DFT results

crystal  space group  method  result
Ta5O11  P-4m2  r²SCAN+rVV10, from the optical spectrum  Drude plasma energy ħω_p 3.74 eV
YScS2  R-3m  anisotropic Eliashberg theory in PBEsol  anisotropic Eliashberg T_c 4.4 K
TaMoTe  P4/nmm  vdW-DF3-opt2  net spin moment 0.00 μ_B/atom
PdBrF  P2_1  rev-vdW-DF2  density 5.57 g/cm^3; formation energy with respect to competing phases 11 meV atom⁻¹